Simulation summary

compound	system	functional	remark	F 1s core-level shift (CLS) from the line of F bound to Xe in gas-phase XeF₂ [eV]
a-Al₂O₃ (7.2 OH/nm²)	F atom (bonded to Al of the surface) of reacted XeF2 (split into Xe (with no bond to the surface) and 2 × F (on Al)), at a coverage of 0.90/nm²	HSE06 ΔSCF on r²SCAN+rVV10 geometries	not checked against measurements; one small patch, and a learned potential made the glass; the surface is metastable, as it has a lower form; other products may be lower	-1.43